DFT results

| Compound | Case | Method | Remark | Energy of the transition state relative to the gas-phase reactant [eV] |
|---|---|---|---|---|
| CH3CH2I* → C2H5* + I* on Ru(0001) with 1.3 hfac ligands per nm² preadsorbed | 1.59 nm² cell, hfac: hexafluoroacetylacetonate | r2SCAN+rVV10//rev-vdW-DF2 | the same calculation in rev-vdW-DF2 missed its lab check on clean surfaces' barriers; any barrier to entering the layer is left out; further bonds break past the saddle | -1.60 |
| the reaction H2O2* → OOH* + H* on Rh(111) precovered with 3.0 CH2CHCH2 per nm² | 1.01 nm² cell | rev-vdW-DF2 | this method missed its lab check on clean surfaces' barriers; any barrier to entering the layer is left out; a reactant or product has no intact minimum | -0.13 |
| HCOOH* dissociation into HCO* and OH* on Mo(110) with 4.5 preadsorbed N(CH3)2 per nm² | periodic surface cell of 1.12 square nanometres | optB88-vdW//rev-vdW-DF2 | the same calculation in rev-vdW-DF2 missed its lab check on clean surfaces' barriers; the layer rearranges into a higher form than its reference, and a lower one may exist; any barrier to entering the layer is left out | -0.59 |